crystal  case  functional  remark  result
hydroxylated monoclinic ZrO2(001) with 7.5 bridging OH/nm²  reaction O-H* + Ta(NMe2)5 → O-Ta(NMe2)4* + HNMe2 (first ligand exchange), 1.07 nm² surface cell  RPBE//r2SCAN+rVV10  not checked against measurements  adsorption energy prior to reaction, negative for binding 0.98 eV; reaction energy ΔE, separated reactants → separated products 0.38 eV; reaction energy at the most stable site found, from separated reactants to separated products 1.30 eV; energy of the adsorbed products relative to the separated reactants, before desorption 0.83 eV; energy of desorption of the gaseous product -0.44 eV
H-terminated Si(100)-(2×1) with one H per dimer atom  reaction Si-H* + AlMe2Cl → Si-Me* + AlHMeCl (ligand's swap with surface hydrogen), 1.18 nm² supercell  HSE06-D3(BJ)//r2SCAN+rVV10  not checked against measurements  adsorption energy prior to reaction (negative values indicate binding) -0.71 eV; overall reaction energy ΔE (isolated reactants → isolated products) 0.01 eV; reaction energy ΔEr before product desorption, referenced to the separated reactants -0.64 eV; volatile by-product desorption energy 0.65 eV